First-principles data

With r²SCAN, we obtain for orthorhombic Pt$_6$Cu$_5$Si [Cmmm, no. 65] an electric field gradient V$_{zz}$ at Si of 1.21 ×10²¹ V/m² and an EFG asymmetry parameter η at the Si site of 0.70. With r²SCAN, we obtain for orthorhombic Y$_2$RhSe [Cmcm, no. 63] an electric field gradient V$_{zz}$ at Rh of 2.97 ×10²¹ V/m², an EFG asymmetry parameter η at the Rh site of 0.27, an electric field gradient V$_{zz}$ at Se of 2.60 ×10²¹ V/m² and an EFG asymmetry parameter η at the Se site of 0.58. Calculations on brownmillerite Sr$_2$Mn$_2$O$_5$ [Ima2, no. 46] with r2SCAN+U yield an electric field gradient V$_{zz}$ at Sr of -5.33 ×10²¹ V/m², an EFG asymmetry parameter η at the Sr site of 0.12, a Sr quadrupolar coupling magnitude of 39.3 MHz and a highest nuclear quadrupole resonance frequency of strontium of 6.54 MHz. Calculations on orthorhombic Y$_2$ScPt$_2$In$_3$ [Amm2, no. 38] with r²SCAN yield an electric field gradient V$_{zz}$ at Y of 6.88 ×10²¹ V/m², an EFG asymmetry parameter η at the Y site of 0.45, an electric field gradient V$_{zz}$ at Sc of 3.68 ×10²¹ V/m², an EFG asymmetry parameter η at the Sc site of 0.27, a Sc quadrupolar coupling magnitude of 19.6 MHz and a highest nuclear quadrupole resonance frequency of scandium of 4.16 MHz. With r2SCAN+rVV10, we obtain for monoclinic In$_2$PaBr$_4$Cl$_2$ [C2/m, no. 12] an electric field gradient V$_{zz}$ at In of -1.46 ×10²¹ V/m², an EFG asymmetry parameter η at the In site of 0.22, an In quadrupolar coupling magnitude of 27.3 MHz, a highest nuclear quadrupole resonance frequency of indium of 4.53 MHz, an electric field gradient V$_{zz}$ at Br of -5.46 ×10²¹ V/m² and an EFG asymmetry parameter η at the Br site of 0.38. With r²SCAN, we obtain for triclinic Ra$_2$Os$_7$O$_{18}$ [P-1, no. 2] an electric field gradient V$_{zz}$ at Ra of -13.4 ×10²¹ V/m² and an EFG asymmetry parameter η at the Ra site of 0.18. Calculations on hexagonal LiAuSn [P6$_3$/mmc, no. 194] with r²SCAN yield an electric field gradient V$_{zz}$ at Li of 0.01 ×10²¹ V/m², an electric field gradient V$_{zz}$ at Sn of 21.5 ×10²¹ V/m² and an EFG asymmetry parameter η at the Sn site of 0.00. With r²SCAN, we obtain for orthorhombic Mg$_2$(SeO$_3$)F$_2$ [Pnma, no. 62] an electric field gradient V$_{zz}$ at F of -3.73 ×10²¹ V/m² and an EFG asymmetry parameter η at the F site of 0.41. Calculations on Mg6In2Ga [C2/m] with r²SCAN yield an electric field gradient V$_{zz}$ at In of -4.07 ×10²¹ V/m², an EFG asymmetry parameter η at the In site of 0.66, an In quadrupolar coupling magnitude of 76.0 MHz, a highest nuclear quadrupole resonance frequency of indium of 12.2 MHz, an electric field gradient V$_{zz}$ at Ga of -2.59 ×10²¹ V/m² and an EFG asymmetry parameter η at the Ga site of 0.68. With r²SCAN, we obtain for rhombohedral ZnAl$_4$As$_4$Se [R3m, no. 160] an electric field gradient V$_{zz}$ at Zn of -4.68 ×10²¹ V/m², an EFG asymmetry parameter η at the Zn site of 0.00, a Zn quadrupolar coupling magnitude of 13.8 MHz, a highest nuclear quadrupole resonance frequency of zinc of 4.14 MHz, an electric field gradient V$_{zz}$ at Se of 4.41 ×10²¹ V/m² and an EFG asymmetry parameter η at the Se site of 0.00. Calculations on tetragonal NbV$_2$Sn [P4/mmm, no. 123] with r²SCAN yield an electric field gradient V$_{zz}$ at Nb of 8.05 ×10²¹ V/m², an EFG asymmetry parameter η at the Nb site of 0.00, a Nb quadrupolar coupling magnitude of 62.3 MHz, a highest nuclear quadrupole resonance frequency of niobium of 10.4 MHz, an electric field gradient V$_{zz}$ at V of -3.88 ×10²¹ V/m² and an EFG asymmetry parameter η at the V site of 0.00. With r²SCAN, we obtain for rhombohedral Cd$_2$InPaO$_6$ [R3, no. 146] an electric field gradient V$_{zz}$ at In of 1.18 ×10²¹ V/m², an EFG asymmetry parameter η at the In site of 0.00, an In quadrupolar coupling magnitude of 22.0 MHz, a highest nuclear quadrupole resonance frequency of indium of 3.66 MHz, an electric field gradient V$_{zz}$ at Pa of 2.02 ×10²¹ V/m² and an EFG asymmetry parameter η at the Pa site of 0.00. With r²SCAN, we obtain for monoclinic Y$_3$Cu$_2$Ga$_4$ [C2/m, no. 12] an electric field gradient V$_{zz}$ at Cu of 6.06 ×10²¹ V/m², an EFG asymmetry parameter η at the Cu site of 0.13, a Cu quadrupolar coupling magnitude of 32.2 MHz and a highest nuclear quadrupole resonance frequency of copper of 16.2 MHz. With r²SCAN, we obtain for orthorhombic ZrNa₂GeS₅ [Cmc2₁, #36] an electric field gradient V$_{zz}$ at Zr of 5.25 ×10²¹ V/m², an EFG asymmetry parameter η at the Zr site of 0.39, a Zr quadrupolar coupling magnitude of 22.3 MHz, a highest nuclear quadrupole resonance frequency of zirconium of 6.51 MHz, an electric field gradient V$_{zz}$ at Ge of -10.5 ×10²¹ V/m² and an EFG asymmetry parameter η at the Ge site of 0.24. Calculations on KCdInBr6 [P-31c] with r2SCAN+rVV10 yield an electric field gradient V$_{zz}$ at In of -0.37 ×10²¹ V/m², an EFG asymmetry parameter η at the In site of 0.00, an In quadrupolar coupling magnitude of 6.92 MHz, a highest nuclear quadrupole resonance frequency of indium of 1.15 MHz, an electric field gradient V$_{zz}$ at Br of -21.9 ×10²¹ V/m² and an EFG asymmetry parameter η at the Br site of 0.85. Calculations on tetragonal Ru$_2$FeAl [P4/mmm, no. 123] with r²SCAN yield an electric field gradient V$_{zz}$ at Al of 0.27 ×10²¹ V/m², an EFG asymmetry parameter η at the Al site of 0.00, an Al quadrupolar coupling magnitude of 0.960 MHz and a highest nuclear quadrupole resonance frequency of aluminum of 0.288 MHz.